Simulation summary

## LaMg5Ga2 in Immm
r²SCAN results
heat of formation: -0.30 eV per atom

## Ti19O30 in P1
r2SCAN+U results
elastic constant C24: -9.2 GPa
elastic constant C25: 7.1 GPa
elastic constant C26: 2.4 GPa
elastic constant C34: 4.9 GPa
elastic constant C35: 2.0 GPa
elastic constant C36: -1.3 GPa

## MgNi3Si6 in R-3m, rhombohedral
r²SCAN results
mean net atomic charge of Mg from Bader analysis: 1.60 e
mean net atomic charge of Ni from Bader analysis: -1.10 e
mean net atomic charge of Si from Bader analysis: 0.28 e

## Ti2Au3Zn3 in R3m
r²SCAN results
ρλ product along the least favorable axis: 24.4 ×10⁻¹⁶ Ω m²

## MgPd2Ga4 in P42/mnm, tetragonal
r²SCAN results
density of electronic states at εF: 0.31 per eV per atom

## Ag4GeTe3 in Cc, monoclinic
r2SCAN+rVV10 results
occupied Te 5s band center relative to the valence band maximum: -11.42 eV
number of 5p electrons per tellurium atom in filled states: 4.5
occupied Te 5p band center relative to the valence band maximum: -2.88 eV

## PtGeS4 in P2/m, monoclinic
r2SCAN+rVV10 results
DOS effective mass m*_DOS (holes): 2.4 m₀
effective density of states at the valence band edge at 300 K: 9.2e+19 cm^-3
energy spacing of the two uppermost valence bands: 0.03 eV

## Al2Hf5N3 in R-3m, rhombohedral
r²SCAN results
shortest Hf–N distance: 2.24 angstrom
shortest Al–Hf distance: 2.91 angstrom

## WMoRu6 in P-6m2
r²SCAN results
ε″ (interband, 0.5 eV): 131
ε″ (interband, 0.75 eV): 50
ε″ (interband, 1 eV): 50
ε″ (interband, 1.25 eV): 48
ε″ (interband, 1.5 eV): 39
ε″ (interband, 2 eV): 41

## MnFeSi2 in P4/mmm, tetragonal
r²SCAN results
intraband plasma frequency: 5.11 eV
Fermi-surface rms average of vF: 5.06 ×10⁵ m/s
λ × ρ0: 10.0 ×10⁻¹⁶ Ω m²
plasma frequency along the direction where it is lowest: 4.93 eV
maximum plasma frequency: 5.20 eV
resistivity scaling figure of merit ρλ for the best axis: 9.66 ×10⁻¹⁶ Ω m²

## orthorhombic NdCoO3 in Pnma
HSE results
remark: 4f levels left out
computed min. direct gap: 2.90 eV

## Ti2CoPdCu2Al2 in P-4m2
r²SCAN results
number of 3d electrons per titanium atom in filled states: 3.0
titanium 3d band centre (filled states only, Fermi level at zero): -2.13 eV
number of 3d electrons per cobalt atom in filled states: 7.8
cobalt 3d band centre (filled states only, Fermi level at zero): -2.42 eV
number of 4d electrons per palladium atom in filled states: 9.3
palladium 4d band centre (filled states only, Fermi level at zero): -4.11 eV

## ZrRh3Si2 in C2/m, monoclinic
r²SCAN results
bare Drude plasma energy: 2.64 eV
lowest principal unscreened plasma frequency: 1.83 eV
lowest plasmon energy: 20.40 eV
percentage of solar radiation absorbed by an opaque slab: 45 %
luminous transmittance T_lum for a 10 nm thin film: 21 %
energy width ΔE of the hyperbolic window: 0.00 eV

## NiMnTeO6 in P42nm, tetragonal
r2SCAN+U results
Vzz at the Ni nucleus: 0.65 ×10²¹ V/m²
nickel electric field gradient (EFG) asymmetry parameter: 0.99
magnitude of e²qQ/h at the Ni site: 2.54 MHz
Ni NQR frequency ν_NQR (highest line): 1.46 MHz
Vzz at the Mn nucleus: -0.89 ×10²¹ V/m²
manganese electric field gradient (EFG) asymmetry parameter: 0.09

## BiPt3O8 in P63mc
r²SCAN results
heat of formation: -0.70 eV per atom

## USbSe in P4/nmm, tetragonal
r2SCAN+rVV10 results
ρλ product along the least favorable axis: 201 ×10⁻¹⁶ Ω m²
transport spin polarisation: -71 %